Calculated properties

chalcopyrite BeCN2 (I-42d) / PBEsol (remark: without LO-TO splitting) / highest zone-center phonon frequency: 1084 cm⁻¹
Sb3InSe2S2Te2 (Cm), keeping the Sb3GaSe2S2Te2 lattice / rVV10 / lowest optical phonon at the zone centre (negative if imaginary): 32.17 cm⁻¹
SrCu2O2 (I4_1/amd), -1.6% uniaxial strain parallel to [110] / r2SCAN+D4 / volume: 14.3 Å³ per atom
MgHfPtZn (F-43m), pressurized to 15 GPa / WC / volume: 15.2 Å³ per atom